First-principles data

At the PBEsol level, Cs$_{3}$RbAu$_{2}$P$_{2}$ (Pm) (+3% (001) biaxial strain, out-of-plane dimension fixed) (remark: without LO-TO splitting) shows a highest zone-center phonon frequency of 290 cm⁻¹.
According to r2SCAN, Ti$_{2}$PtAuIn$_{2}$ (P-6m2) has a formation energy of -0.49 eV per atom.